[HSE06] C₃Nb₂TaTi (space group R3m, no. 160), neutral antisite Ta on the Ti sublattice, 28-atom cell: average DOS within approximately ±0.4 eV of the Fermi level = 0.342 states/eV per atom
[BEEF-vdW] PdSbSr (space group P6₃/mmc, no. 194), Sn substituting for Sb, 1 in 8: average DOS within approximately ±0.4 eV of the Fermi level = 0.710 states/eV per atom
[GGA-PBEsol] Fe₂Si (space group P6̄2m, no. 189), Cu substituting for Fe (13-fold site), 1 in 18: average DOS within approximately ±0.4 eV of the Fermi level = 0.797 states/eV per atom, spin polarization near the Fermi level = -44.59 %, total spin magnetic moment of the cell = 31.32 Bohr magnetons, maximum atom-resolved spin moment = 2.239 Bohr magnetons
[HSE12] MoRh₂ (space group Cmcm, no. 63): average DOS within approximately ±0.4 eV of the Fermi level = 0.505 states/eV per atom
[GGA-PBEsol] Fe₂Ni₃Pt₂ (space group I4/mmm, no. 139): average DOS within approximately ±0.4 eV of the Fermi level = 1.253 states/eV per atom, spin polarization near the Fermi level = -43.95 %, maximum atom-resolved spin moment = 2.729 Bohr magnetons
[HSE06] Ca₃Ga₃PtSn₂ (space group P31m, no. 157), neutral antisite Sn on the Ga sublattice, 27-atom cell: average DOS within approximately ±0.4 eV of the Fermi level = 0.221 states/eV per atom
[r²SCAN] Ba₂O₆RuTi (space group Cmmm, no. 65): average DOS within approximately ±0.4 eV of the Fermi level = 0.180 states/eV per atom, spin polarization near the Fermi level = -78.83 %, maximum atom-resolved spin moment = 1.228 Bohr magnetons
[GGA-PBEsol] AlLa₃S₇Ti (space group P6₃, no. 173), Sn substituting for Al, 1 in 4: average DOS within approximately ±0.4 eV of the Fermi level = 0.329 states/eV per atom, spin polarization near the Fermi level = 42.56 %, total spin magnetic moment of the cell = 7.371 Bohr magnetons, maximum atom-resolved spin moment = 1.005 Bohr magnetons
[mBEEF] AlCLaY₂ (space group P2/m, no. 10), Ba substituting for La, 1 in 6: average DOS within approximately ±0.4 eV of the Fermi level = 0.527 states/eV per atom
[r2SCAN+SOC] Ti2NbGe2 (space group P4/mbm), neutral Nb vacancy, 40-atom cell: average DOS within approximately ±0.4 eV of the Fermi level = 0.564 states/eV per atom
[BEEF-vdW] MgLaPd2Zn (space group I-4m2), neutral Zn-on-Pd antisite, 25-atom cell: average DOS within approximately ±0.4 eV of the Fermi level = 0.548 states/eV per atom
[r2SCAN+SOC] LaSiZn (space group P6₃/mmc, no. 194), neutral Zn vacancy, 24-atom cell: average DOS within approximately ±0.4 eV of the Fermi level = 0.597 states/eV per atom
[r²SCAN] Mo₂NbSi₆ (space group C222, no. 21), neutral Si vacancy (next to 4 Mo, 1 Nb and 5 Si), 36-atom cell: average DOS within approximately ±0.4 eV of the Fermi level = 0.350 states/eV per atom
[HSEsol] Ca₂Pt₃Si₄Zn (space group P4̄m2, no. 115), neutral Si interstitial, 40-atom cell: average DOS within approximately ±0.4 eV of the Fermi level = 0.301 states/eV per atom
[GGA-PBEsol] Al₄EuIrSi₂ (space group P4/mmm, no. 123): average DOS within approximately ±0.4 eV of the Fermi level = 0.562 states/eV per atom, spin polarization near the Fermi level = 54.65 %, maximum atom-resolved spin moment = 6.732 Bohr magnetons
[vdW-DF-cx] IrTa (space group Pmma, no. 51), vanadium substituting for Ir (site 2 of 2), 16.7% V: average DOS within approximately ±0.4 eV of the Fermi level = 0.731 states/eV per atom